NiAuGe2 (P-3m1) by DFT-r2SCAN -> shear modulus 40 GPa, elastic modulus (E) 109 GPa
hexagonal MnRhAs (P-62m) by DFT-r2SCAN -> shear modulus 53 GPa, elastic modulus (E) 142 GPa
triclinic Ca16Zr9Ta7O41N7 (P1) by DFT-r2SCAN -> shear modulus 96 GPa, elastic modulus (E) 242 GPa
LaSc4Cu5 (P4/mmm) by DFT-r2SCAN -> shear modulus 39 GPa, elastic modulus (E) 101 GPa